Computed values

Co2(PO4)F in C2/m / r²SCAN+U / calculated band gap 3.31 eV
Ba5O3I4 in Imm2 / HSE06 / calculated band gap 3.69 eV